Computed values

crystal	system	functional	remark	result
gaseous NH2I	name: iodoamine	ωB97M-V//ωB97X-D3(BJ)	-	change in the cation's energy on relaxing from the neutral's geometry -0.45 eV; change in the anion's energy on relaxing from the neutral's geometry (the anion is in loosely held pieces) -1.40 eV
periodic (110) heterostructure of alternating B1-phase MgO and BeO layers	1 and 1 cation planes in turn, stress-free, space group P21, pseudocubic axes a ≤ b, single domain at 0 K and fixed strain	PBEsol	not checked against measurements; the rock-salt cell is probably only metastable; r2SCAN+rVV10 misses the rise in permittivity seen in real (Be,Mg)O films	permittivity between fields of ±1 MV/cm (normal to the layers) 8.09; polarization induced by 1 MV/cm (normal to the layers) 0.63 μC/cm²; energy density stored at 1 MV/cm (normal to the layers) 0.31 J/cm³
amorphous Si₃N₄, surface groups: 4.3 NH₂/nm² + 4.3 NH/nm²	tetrakis(tert-butoxo)hafnium adsorbed on a full inhibitor layer of butanal (bound by butanal → C4H8O*; 0.9 per nm²), A = 1.16 nm², P = 10 Pa	transition-state theory on r2SCAN+rVV10	not checked against measurements; crowded by its periodic images; one patch of a glass that a learned potential made; the slab has a lower form; with estimated vibrations	log10 of the equilibrium fractional coverage by the intact molecule, ignoring reactions (250 °C) -4.2
[Ru(C₇H₃NO₄)(H₂O)₃]⁺(aq)	octahedral, doublet, ligand bound by 2 carboxyl O and 1 ring N; ligand, in any protonation state: dipicolinate	ωB97M-V/SMD//B3LYP-D4 with 12 explicit outer waters	-	total intrinsic atomic orbital charge on the outer waters 0.34 e
SiO₂ with an amorphous structure	one Cl2 molecule, min.-energy site, 1 cell, d(center–nearest atom) = 3.09 Å in pristine glass, min. contact d(Cl···O) = 3.11 Å	PBE0-D3(BJ) on r2SCAN+rVV10 geometries	not checked against measurements; a learned potential made the glass	solution energy (from the free gas, negative if bound) -0.59 eV
isolated neutral B–Pb atom pair	lowest state found, a positive value means Pb is the positive end of the dipole	scalar-relativistic r2SCAN	-	dipole moment (0.2 Å apart) 2.60 D; dipole moment (0.25 Å apart) 3.21 D; dipole moment (0.3 Å apart) 1.98 D; dipole moment (0.35 Å apart) 0.45 D; dipole moment (0.4 Å apart) -0.67 D; dipole moment (0.45 Å apart) -1.32 D
aqueous cleavage of the Si-O bond of Si(CH2CH2CF3)(OH)2-OSiH3 (a cluster model of a low-k film or a silane's monolayer) by F⁻	3 added explicit waters, c(etchant) = 1 mol/L, along the associative path	PBE0-D3(BJ)/SMD//B3LYP-D4	this method missed its lab check	Gibbs energy of the reactant complex relative to the separated reactants (25 °C) 15.9 kJ/mol; Gibbs energy of the first transition state relative to the separated reactants (Si-F forms, 25 °C) 53.9 kJ/mol; Gibbs energy of the intermediate relative to the separated reactants (adduct, 25 °C) 47.3 kJ/mol; Gibbs energy of the second transition state relative to the separated reactants (Si-O breaks, 25 °C) 68.7 kJ/mol; Gibbs energy of the product complex relative to the separated reactants (25 °C) 33.4 kJ/mol
the gas-phase dissociative ionization e⁻ + Hf(EtCp)(NMe2)2 → Hf(NMe2)2 + EtCp⁺ + 2 e⁻	-	B2GP-PLYP-D3(BJ)//ωB97X-D3(BJ)	not checked against measurements; a ground state's spin is unsure	thermochemical threshold energy at 0 K 12.14 eV
gaseous IrO3	-	PBE0-D3(BJ)	-	dipole moment 0.65 D; HOMO energy -8.50 eV; theoretical HOMO-LUMO gap 3.46 eV; zero-point energy 20.7 kJ/mol; standard entropy at 298 K 309 J/(mol K)
gas-phase dissociation IrCp(CO)(py) → IrCp(py) + CO	py: pyridine	B2GP-PLYP-D3(BJ)//ωB97X-D3(BJ)	not checked against measurements	bond dissociation energy at 0 K 1.32 eV
Cl_Co substitutional defect at the coincidence-site interface of B20-type CoSi(001) and Ti-terminated TiN(111)	one impurity atom per 1.15 nm², near-coincidence match of 6:15 surface cells, in-plane rotation 0°, misfit accommodated by straining TiN 1.5% and -2.4%	RPBE	the same calculation in r2SCAN missed its lab check; an idealized interface, with no sites tried inside the TiN; the interface was relaxed in a higher electronic state; the conductor would break within itself first	Rice-Wang change in the work of separation per solute atom (negative if embrittling) (solute on the TiN fracture surface) -5.30 eV
glassy InGaZnO₄	In atom (bonded to 5 O; 3.84 Å from the defect) at an O vacancy holding one H (charge -1; as H on metal; the missing O was bonded to 1 In and 2 Ga; nearest metals Ga at 1.5 Å, Zn at 1.6 Å, Zn at 2.3 Å, Ga at 2.5 Å and Ga at 3.0 Å)	r²SCAN	such values missed their lab check, which had only other elements; a learned potential made the glass; metals trap two of the electrons, and in HSE06 such forms are almost never as stable as charge +1; the sign means little, as η is near 1	quadrupole coupling C_Q of ¹¹⁵In -131 MHz; field-gradient asymmetry η 0.93